Computed values

Formula	Symmetry	System	Functional	Remark	Change in rigid work of separation per Sn atom relative to the pure crystal [eV]	Rigid-block cohesive strength estimated at the separation of maximum traction in PBEsol [GPa]	Peak traction change Δσ$_{max}$/σ$_{max}$,0 relative to the pure crystal (estimated at the PBEsol peak opening) [%]
cobalt metal (Co)	No. 194	cleavage through a sheet of Sn on Co sites in the (0001) plane, 4.78 Sn atoms/nm² (1 per 4 primitive surface cells), charge-neutral supercell, cleaved between atomic layers 1.98 Å apart	RPBE on rescaled PBEsol geometries	not checked against measurements	-1.32	22.7	-21.4